compound & space group & method & surface energy γ [J/m²] \\
\hline
PbMg7PdSn15O40(010) surface & Pm, monoclinic & r2SCAN meta-GGA & 0.96 \\